Within r2SCAN, Zr2MgC (space group #166) is found to have a reflectivity at 450 nm of 41 %, a reflectivity at 550 nm of 54 %, a reflectivity at 633 nm of 54 % and a reflectivity at 650 nm of 55 %.
Within r2SCAN, AlRu5Hf4 (space group #123) is found to have a reflectivity at 450 nm of 46 %, a reflectivity at 550 nm of 48 %, a reflectivity at 633 nm of 51 % and a reflectivity at 650 nm of 52 %.
ZnPd5La2 (space group #107) was studied in r2SCAN, where its reflectivity at 450 nm equals 41 %, its reflectivity at 550 nm equals 46 %, its reflectivity at 633 nm equals 50 % and its reflectivity at 650 nm equals 51 %.
Within r2SCAN, FePt3 (space group I4/mmm) is found to have a reflectivity at 450 nm of 66 %, a reflectivity at 550 nm of 65 %, a reflectivity at 633 nm of 67 % and a reflectivity at 650 nm of 67 %.
ZnCu4Pd (space group #12) was studied in r2SCAN, where its reflectivity at 450 nm equals 57 %, its reflectivity at 550 nm equals 63 %, its reflectivity at 633 nm equals 70 % and its reflectivity at 650 nm equals 72 %.
Within r2SCAN, Al4Ti8CO3 (space group #164) is found to have a reflectivity at 450 nm of 48 %, a reflectivity at 550 nm of 53 %, a reflectivity at 633 nm of 54 % and a reflectivity at 650 nm of 55 %.
Pd3Mn2 (space group #139) was studied in r2SCAN, where its reflectivity at 450 nm equals 62 %, its reflectivity at 550 nm equals 62 %, its reflectivity at 633 nm equals 60 % and its reflectivity at 650 nm equals 59 %.
Within r2SCAN, Cu3SrSb2 (space group #12) is found to have a reflectivity at 450 nm of 45 %, a reflectivity at 550 nm of 45 %, a reflectivity at 633 nm of 44 % and a reflectivity at 650 nm of 43 %.
Within r2SCAN, Cd3AgPd2 (space group #123) is found to have a reflectivity at 450 nm of 44 %, a reflectivity at 550 nm of 62 %, a reflectivity at 633 nm of 76 % and a reflectivity at 650 nm of 78 %.
IrPdSb (space group P21/m) was studied in r2SCAN, where its reflectivity at 450 nm equals 54 %, its reflectivity at 550 nm equals 57 %, its reflectivity at 633 nm equals 55 % and its reflectivity at 650 nm equals 56 %.
Sn4NiY (space group #65) was studied in r2SCAN, where its reflectivity at 450 nm equals 56 %, its reflectivity at 550 nm equals 59 %, its reflectivity at 633 nm equals 62 % and its reflectivity at 650 nm equals 62 %.
Within r2SCAN, InNb2Ti2 (space group #12) is found to have a reflectivity at 450 nm of 55 %, a reflectivity at 550 nm of 57 %, a reflectivity at 633 nm of 57 % and a reflectivity at 650 nm of 57 %.
Within r2SCAN, Hf4AuZnN2 (space group P-6m2) is found to have a reflectivity at 450 nm of 48 %, a reflectivity at 550 nm of 50 %, a reflectivity at 633 nm of 55 % and a reflectivity at 650 nm of 56 %.
Ta2Ti3B6 (space group #65) was studied in r2SCAN, where its reflectivity at 450 nm equals 46 %, its reflectivity at 550 nm equals 49 %, its reflectivity at 633 nm equals 52 % and its reflectivity at 650 nm equals 52 %.
La4SnAs2S (space group P2/m) was studied in r2SCAN+rVV10, where its reflectivity at 450 nm equals 31 %, its reflectivity at 550 nm equals 32 %, its reflectivity at 633 nm equals 31 % and its reflectivity at 650 nm equals 31 %.
Within r2SCAN, Y3Mg3PtAu2 (space group P-62m) is found to have a reflectivity at 450 nm of 56 %, a reflectivity at 550 nm of 63 %, a reflectivity at 633 nm of 60 % and a reflectivity at 650 nm of 60 %.
Ga4Zn3CuCa2 (space group #115) was studied in r2SCAN, where its reflectivity at 450 nm equals 52 %, its reflectivity at 550 nm equals 54 %, its reflectivity at 633 nm equals 68 % and its reflectivity at 650 nm equals 69 %.
Within r2SCAN, RhTi3C (space group #63) is found to have a reflectivity at 450 nm of 48 %, a reflectivity at 550 nm of 52 %, a reflectivity at 633 nm of 56 % and a reflectivity at 650 nm of 56 %.
YZrCo4 (space group F-43m) was studied in r2SCAN, where its reflectivity at 450 nm equals 61 %, its reflectivity at 550 nm equals 61 %, its reflectivity at 633 nm equals 59 % and its reflectivity at 650 nm equals 59 %.
SnSr2As2 (space group #127) was studied in r2SCAN+rVV10, where its reflectivity at 450 nm equals 41 %, its reflectivity at 550 nm equals 38 %, its reflectivity at 633 nm equals 37 % and its reflectivity at 650 nm equals 38 %.
In3PdNi2Mg3 (space group #189) was studied in r2SCAN, where its reflectivity at 450 nm equals 60 %, its reflectivity at 550 nm equals 54 %, its reflectivity at 633 nm equals 54 % and its reflectivity at 650 nm equals 55 %.
Within r2SCAN, Zn4Y2LaSi4 (space group #71) is found to have a reflectivity at 450 nm of 49 %, a reflectivity at 550 nm of 49 %, a reflectivity at 633 nm of 49 % and a reflectivity at 650 nm of 50 %.
Within r2SCAN, Rh9YLa2 (space group #166) is found to have a reflectivity at 450 nm of 58 %, a reflectivity at 550 nm of 63 %, a reflectivity at 633 nm of 64 % and a reflectivity at 650 nm of 64 %.
Within r2SCAN, Ti6NS2 (space group #12) is found to have a reflectivity at 450 nm of 54 %, a reflectivity at 550 nm of 56 %, a reflectivity at 633 nm of 56 % and a reflectivity at 650 nm of 57 %.
AgBaTe2Se4 (space group #121) was studied in r2SCAN+rVV10, where its reflectivity at 450 nm equals 32 %, its reflectivity at 550 nm equals 34 %, its reflectivity at 633 nm equals 40 % and its reflectivity at 650 nm equals 41 %.
Within r2SCAN, Zn3RuLa (space group #11) is found to have a reflectivity at 450 nm of 53 %, a reflectivity at 550 nm of 53 %, a reflectivity at 633 nm of 54 % and a reflectivity at 650 nm of 54 %.
Au4Mg7Ca3 (space group #12) was studied in r2SCAN, where its reflectivity at 450 nm equals 71 %, its reflectivity at 550 nm equals 77 %, its reflectivity at 633 nm equals 78 % and its reflectivity at 650 nm equals 78 %.
Within r2SCAN, RhLaPF (space group #129) is found to have a reflectivity at 450 nm of 47 %, a reflectivity at 550 nm of 40 %, a reflectivity at 633 nm of 46 % and a reflectivity at 650 nm of 47 %.
Within r2SCAN, Ca2Pt2As (space group Immm) is found to have a reflectivity at 450 nm of 36 %, a reflectivity at 550 nm of 50 %, a reflectivity at 633 nm of 56 % and a reflectivity at 650 nm of 57 %.
Pt2NiFe (space group #123) was studied in r2SCAN, where its reflectivity at 450 nm equals 70 %, its reflectivity at 550 nm equals 63 %, its reflectivity at 633 nm equals 63 % and its reflectivity at 650 nm equals 63 %.
Within r2SCAN, PtIrMoTa (space group #47) is found to have a reflectivity at 450 nm of 58 %, a reflectivity at 550 nm of 58 %, a reflectivity at 633 nm of 57 % and a reflectivity at 650 nm of 57 %.
Within r2SCAN, Zn2Co4Mn2C (space group #139) is found to have a reflectivity at 450 nm of 51 %, a reflectivity at 550 nm of 57 %, a reflectivity at 633 nm of 54 % and a reflectivity at 650 nm of 54 %.